Simulation summary

HSE06 run on ZrNiGe₂ (No. 129), neutral Zr(Ni) center, 32-atom supercell finished: density of states within about 0.4 eV of the Fermi level = 0.394 states/eV per atom
AM05 run on NaTl2CrCl6 (P-3m1), (11-20) surface, 13.8 Å film (remark: doubtful: it includes the strain energy of another functional's geometry) finished: surface energy = 0.08 J/m2
PET-OMat-S (machine-learned potential) run on gamma-TiAl (P4/mmm), Co substituting for Al, 1 in 16 finished: substitution energy = 0.46 eV
HSE06 run on NaLiO2 (P63/mmc), (11-20) surface, 8.2 Å film finished: mean distance to the nearest neighbour = 1.796 Å, distance between the film's outermost nuclei = 6.695 Å, shortest distance between two atoms = 1.487 Å
HSE06 run on SnZnSSe, Br substituting for Se in a sheet, 11.1% Br (remark: doubtful) finished: net spin moment of the cell = 1 μB
PBEsol run on V₄GaC₃ (No. 194), B(C) center (site 1 of 2), 16.7% B substitution finished: density of states within about 0.4 eV of the Fermi level = 0.400 states/eV per atom
PBEsol run on Pd₂Ag₇ (No. 162), (0001) facet, 13.9 Å thick film finished: work function = 4.54 eV
SevenNet-0 (machine-learned potential) run on KReClF₅ (No. 107) (remark: doubtful: the cell and its end members may not have kept one structure) finished: energy of mixing from KReF6 and KReCl6 in the Fm-3m structure = -9.220 meV/atom
r2SCAN run on PrMn₂Ge₂ (No. 139) (remark: doubtful) finished: energy of formation = -0.66 eV/atom
PET-MAD-S 1.6 (machine-learned potential) run on Hf₄CuGa (No. 124), neutral Bᵢ center, relative to the pure elements, supercell of 24 atoms finished: defect formation energy = 0.30 eV
PBEsol run on Sr₂Ca₂Bi₂S (No. 139) finished: lowest optical phonon at the zone centre (negative if imaginary) = 49.07 cm⁻¹
HSE03 run on In₅GaP₂Sb₄ (No. 1), Cd(In) center (site 3 of 5), sublattice concentration 1/10 finished: density of states within about 0.4 eV of the Fermi level = 0.162 states/eV per atom
HISS run on Sr2IrGa2 (C2/m) finished: density of states within about 0.2 eV of the Fermi level = 0.490 states/eV per atom
MS-PBEl run on Mg₂Pd (No. 141), neutral V(Mg) center (14-fold site), Mg-rich limit, 48-atom supercell (remark: doubtful: it includes the strain energy of another functional's geometry) finished: defect formation energy = 1.80 eV
BLYP run on WGe₂ (No. 139), Pt(W) center, sublattice concentration 1/9 (remark: doubtful: it includes the strain energy of another functional's geometry) finished: substitution energy = 0.34 eV
r2SCAN run on TiNb₇ (No. 139), (100) facet, 4.6 Å thick film finished: surface energy = 2.16 J/m2
PBEsol+DMFT run on Mn (No. 194) finished: largest lasting moment of a d shell in the paramagnet = 0.526 μB, largest instantaneous moment of a d shell = 2.093 μB, mass enhancement of the quasiparticles = 1.642
SCAN+rVV10 run on Ba2SrCaO4 (P4/mmm) (remark: doubtful) finished: hole mass (harmonic mean over directions) = 0.864 m_e
HSE06 run on Sc₂Ir₃Rh₃B₄ (No. 10), Au(Rh) center (site 1 of 3), sublattice concentration 1/6 finished: density of states within about 0.4 eV of the Fermi level = 0.255 states/eV per atom
HSE06 run on MgHfO₃ (No. 148), (101̄1) facet, 13.1 Å thick film finished: electron affinity = 2.06 eV
PBEsol run on CoNi₂AgAl₄ (No. 123), neutral Al(Co) center, 32-atom supercell finished: density of states within about 0.4 eV of the Fermi level = 0.386 states/eV per atom, net spin moment of the cell = 0.000 μB, largest spin moment on one atom = 0.000 μB
HSE03 run on Sc₂MoGa₅ (No. 107) finished: calculated band gap = 0.00 eV
r2SCAN run on TiMnRh₂ (No. 123), neutral Mn(Rh) center, 32-atom supercell finished: density of states within about 0.4 eV of the Fermi level = 0.359 states/eV per atom, spin polarisation near the Fermi level = -9.91 %, net spin moment of the cell = 42.33 μB, largest spin moment on one atom = 4.138 μB
r²SCAN+D3(BJ) run on InGeS₃ (No. 162) finished: mean electron mass = 0.20 m_e